Simulation summary

- β-Ca3Al2N4, Al-on-Ca antisite, Wyckoff 4e, fractional coordinates (0, 0.1, 0.25), defect formation energy minimized over allowed chemical potentials: r²SCAN with HSE06 band edges defect formation energy at mid-gap 1.87 eV